orthorhombic ordered Ta0.5Nb0.5W in Pmmm, No. 47 by DFT-PBEsol → volume per atom 16.5 Å^3/atom
rhombohedral PdBrI in R3m, No. 160 by rev-vdW-DF2 → formation energy -0.41 eV/atom
TaNbN2 in P-6m2, P-6m2 order with 62% unlike pairs by DFT (r2SCAN) (remark: doubtful: it includes the strain energy of another functional's geometry) → formation energy -1.37 eV/atom
trigonal SnZrTe4 in P-3m1, No. 164 by PBE+D3(BJ) → crystal density 6.670 g/cm³, mean nearest-neighbour distance 2.923 angstrom, lattice constant a 3.999 angstrom, unit-cell parameter c 12.95 angstrom, average Te-site bond length (3 nearest neighbors) 2.923 angstrom